formula & space group & case & functional & result \\
\hline
Co$_5$Si (cobalt silicide) & No. 123 & double counting: fixed, kelvin: 600 & r2SCAN+DMFT at 600 K with a fixed double counting & magnetic ions' share of the states at the poorer edge of the gap by DMFT, taken as 0 if there is no gap or a wide band sets it 0.00 % \\
YSc$_7$O$_{12}$ (yttrium scandium oxide) & No. 15 & (111) facet & r2SCAN meta-GGA & surface energy 1.10 J/m2 \\